Simulation summary

compound	space group	case	theory	result
YS2Cl2	P-1, no. 2	-	r2SCAN+rVV10	formation energy -1.8 eV per atom
lithium indium molybdate (LiInMo2O8)	C2/c, no. 15	-	r2SCAN meta-GGA	formation energy -2.1 eV per atom
Pt2PdTe4	C2/m, no. 12	-	r2SCAN meta-GGA	electrons per atom (filled shells, Te 5p) 4.1; band centre from the Fermi level (filled shells, Te 5p) -4.02 eV
Zn2Pt9Co	P4/mmm, no. 123	-	r2SCAN meta-GGA	states at the Fermi level 0.72 per eV per atom
IrCoSi	Pnma, no. 62	-	r2SCAN meta-GGA	nearest neighbours (Co–Si) 2.39 Å; nearest neighbours (Ir–Si) 2.41 Å
IrNbB3	Cmcm, no. 63	193Ir Mössbauer parameters	r2SCAN meta-GGA	isomer shift against Ir metal (Ir) -0.98 mm/s
LaAuGaAl2	Imm2	-	r2SCAN meta-GGA	bulk modulus 91 GPa
Zr3C2	P-3m1	-	r2SCAN meta-GGA	mean Bader charge (Zr) 1.45 e; mean Bader charge (C) -2.17 e